HSE06 hybrid DFT gives germanium on the silicon site (Ge_Si) in a-Hf18.18N18.18O45.45Si18.18 (remark: this method failed its lab check in oxides; a learned potential made the glass; the carrier often lies away from the defect) a standard deviation of the (+1/0) trap level above E_V among sites of 0.21 eV.

r2SCAN meta-GGA predicts that amorphous Al78Ti22 oxide (remark: a learned potential made the glass) has a static relative permittivity of 11.802.